We ran DFT-r2SCAN on TbCl2F (#15) and found that its number of electrons in occupied 5d states per Tb atom is 1.2, its centre of gravity of the occupied Tb 5d states with respect to the top of the valence band is -2.81 eV, its number of electrons in occupied 3p states per Cl atom is 5.4, its centre of gravity of the occupied Cl 3p states with respect to the top of the valence band is -1.47 eV, its number of electrons in occupied 2p states per F atom is 5.5 and its centre of gravity of the occupied F 2p states with respect to the top of the valence band is -3.59 eV.
When Hg3PCl3 (#164) is calculated with r2SCAN+rVV10, the number of electrons in occupied 5d states per Hg atom is 9.9, the centre of gravity of the occupied Hg 5d states with respect to the top of the valence band is -5.49 eV, the number of electrons in occupied 3p states per P atom is 4.1, the centre of gravity of the occupied P 3p states with respect to the top of the valence band is -2.00 eV, the number of electrons in occupied 3p states per Cl atom is 5.7 and the centre of gravity of the occupied Cl 3p states with respect to the top of the valence band is -1.82 eV.
We ran DFT-r2SCAN on sodium vanadium selenide (NaVSe2) (#166) and found that its number of electrons in occupied 3d states per V atom is 3.6, its mean energy of the filled vanadium 3d states measured from the Fermi level is -1.81 eV, its number of electrons in occupied 4p states per Se atom is 4.9 and its mean energy of the filled selenium 4p states measured from the Fermi level is -2.94 eV.
When AgCd2AlTe4 (I-42m) is calculated with r2SCAN+rVV10, the number of electrons in occupied 4d states per Ag atom is 9.9, the centre of gravity of the occupied Ag 4d states with respect to the top of the valence band is -3.50 eV, the number of electrons in occupied 4d states per Cd atom is 10, the centre of gravity of the occupied Cd 4d states with respect to the top of the valence band is -8.46 eV, the number of electrons in occupied 3p states per Al atom is 1.8 and the number of electrons in occupied 5s states per Te atom is 1.8.